DFT results

With HSE06 on r2SCAN+rVV10 geometries, we obtain for a freestanding (010)-oriented Hf0.5Zr0.5O2 thin film 6 cation layers thick, cut from the ferroelectric orthorhombic Pca2_1 phase (polar along c, Hf and Zr ordered in alternate layers, after adsorption of 1 HCl on each face of the 27 Å² cell) (remark: not checked against measurements; the bare film is only metastable; sensitive to the arrangement of H) an ionisation energy minus that of the adsorbate-free film (taken from the bulk valence band edge, mean of both sides) of 0.57 eV.